1. amorphous InGaZnO4, O atom (bonded to 2 Ga and 2 Zn; 3.02 Å from the defect) at an O vacancy (charge +2; the missing O was bonded to 1 In, 2 Ga and 1 Zn; nearest metals In at 2.3 Å, Zn at 2.3 Å, Ga at 2.4 Å, Ga at 2.7 Å and Ga at 2.9 Å): HSE06 on r²SCAN geometries (remark: such values missed their lab check; a learned potential made the glass; includes a lasting rearrangement of the glass) ¹⁷O quadrupole coupling constant (C_Q) -2.27 MHz
2. HCOOH(ads) → CHOH(ads) + O(ads) on the Ru(10-11) surface: harmonic transition-state theory on rev-vdW-DF2 (remark: this method missed its lab check on barriers) log10 k_fwd (s⁻¹) at 200 °C 7.7, log10 k_fwd (s⁻¹) at 300 °C 8.8, log10 k_fwd (s⁻¹) at 400 °C 9.5, log10 k_b (s⁻¹ per site, unit coverages) at 300 °C 1.9, base-10 logarithm of the reactive sticking coefficient at 300 °C -0.3
3. the gas-phase ion-pair formation e⁻ + ZrF(OH)3 → Zr(OH)3⁺ + F⁻ + e⁻: B2GP-PLYP-D3(BJ)//ωB97X-D3(BJ) (remark: not checked against measurements) thermochemical threshold E_th(0 K) 9.68 eV
4. interfacial Pt at coincident Cu(111)/Ru(0001), substituting on the most compressed Cu site, one solute atom per 0.72 nm², matched at 13:12 surface cells, rotated by 16.1°, Ru strained by -2.7% and -2.7%: r2SCAN (remark: not checked against measurements; an idealized interface, with no sites tried inside the Ru) energy change on moving the solute from a substitutional site in bulk Cu to the segregation site 0.10 eV